DFT results

We ran r2SCAN on FeCrSb (F-43m) and found that its number of electrons in occupied 3d states per Cr atom is 5.0, its centroid of the occupied Cr 3d PDOS (E_F = 0) is -2.23 eV, its number of electrons in occupied 3d states per Fe atom is 6.8, its centroid of the occupied Fe 3d PDOS (E_F = 0) is -3.08 eV, its number of electrons in occupied 5s states per Sb atom is 1.6 and its centroid of the occupied Sb 5s PDOS (E_F = 0) is -10.26 eV.
When CuK2H2F8 (P21/c) is calculated with r2SCAN, the average atomic basin volume of potassium from Bader analysis is 18.9 Å³, the average atomic basin volume of copper from Bader analysis is 6.3 Å³, the average atomic basin volume of hydrogen from Bader analysis is 1.0 Å³ and the average atomic basin volume of fluorine from Bader analysis is 15.7 Å³.